Computed values

[DD-PBE0 on HSE06 geometries] silicon-I, Zr interstitial (Zr_i), charge 0, spin 1, about C3v symmetry, nucleus: Si with 4 Si at 2.31 to 2.47 Å and 1 Zr at 2.53 Å, 2.53 Å from the atom with the most spin, mean of 3 alike (remark: the ground state is unsure; not fully relaxed; the isotropic part lacks core polarization): isotropic ²⁹Si hyperfine coupling a = -10.3 MHz, axial ²⁹Si hyperfine coupling b (A∥ = a + 2b) = -0.73 MHz